First-principles data

formula, space group, method, volume [Å³/atom]
Ga3ZnLa2, Fmmm, r2SCAN, 23.9
NbTi3C4, Pm-3m, r2SCAN, 10.4